Calculated properties

## unmodified copper (111), ordered monolayer of the carboxylic acid C7H5F9O2 (R-COOH → RCOO* + ½ H2, R = 1H,1H,2H,2H-perfluorohexyl), 3.64 molecules/nm², 2 per cell
r2SCAN+rVV10 on rev-vdW-DF2 geometries results
remark: not checked against measurements
reaction energy per molecule relative to the uncoated surface and gas-phase molecules (negative = favorable): -1.33 eV
substrate work function before coating: 4.93 eV